Computed values

MoTa2Nb4 (C2/m, #12)
functional: DFT-r2SCAN
minimum distance from Ta to its nearest neighbors: 2.761 Å
distance from tantalum to the furthest atom in its first coordination sphere: 3.356 Å

HfTaNb4B8 (C2/m, #12)
functional: DFT-r2SCAN
minimum distance from Ta to its nearest neighbors: 2.464 Å
distance from tantalum to the furthest atom in its first coordination sphere: 2.500 Å